Simulation summary

InSe2V (P-6m2), (11-20)-oriented surface, 8.2-Å-thick slab
functional: HISS
density of states within about 0.2 eV of the Fermi level: 0.268 states/eV per atom

ScTe2 (C2/m), In substituting for Sc, 1 in 10
functional: GGA-PBEsol
density of states within about 0.4 eV of the Fermi level: 0.399 states/eV per atom

orthorhombic iron disilicide, Ir at the Fe position (IrFe) (site 1 of 2), 1 out of 8
functional: AM05
theoretical widest gap near the Fermi level: 0.610 eV
theoretical gap between filled and empty levels: 0.000 eV
experiment: undoped FeSi2 (β, orthorhombic, Cmce): band gap = 0.87 eV (298 K, direct)

Ta8Mo (I4/mmm), (100) surface, 14.7 Å film
functional: HSE06
remark: doubtful: it includes the strain energy of another functional's geometry
surface energy: 2.6 J/m²

PtS6Sn3Te2 (Cm), neutral S vacancy (VS) (site 1 of 4), 24 atoms per supercell
functional: HSE06
theoretical widest gap near the Fermi level: 0.416 eV
theoretical gap between filled and empty levels: 0.416 eV

GaRuSc (P-62m), neutral Sc vacancy (VSc), relative to the pure elements, supercell of 27 atoms
functional: PET-MAD-S 1.6 (machine-learned potential)
formation energy: 3.6 eV

S2Sc3Te2 (P-1), P at the S position (PS), 1 out of 10
functional: r²SCAN
substitution energy: 1.1 eV

PS2Ti2 (R-3m), 2D sheet, 3 monolayers
functional: rVV10
cleavage energy: 0.5 J/m²

Ge12SbSc19 (P312)
functional: r2SCAN-L
density of states within about 0.4 eV of the Fermi level: 0.638 states/eV per atom

PtTaTe5 (P2_1/m), neutral Ta vacancy (VTa), relative to the pure elements, supercell of 28 atoms
functional: rVV10
formation energy: 2.7 eV

In5MgSe8 (I-4m2), neutral Se vacancy (VSe) (next to 3 In and 1 Mg), 28 atoms per supercell
functional: r²SCAN
density of states within about 0.4 eV of the Fermi level: 0.194 states/eV per atom

CoPt2 (I4/mmm), (100)-oriented surface, 6.7-Å-thick slab
functional: r2SCAN+rVV10
remark: doubtful: it includes the strain energy of another functional's geometry
surface energy: 2.5 J/m²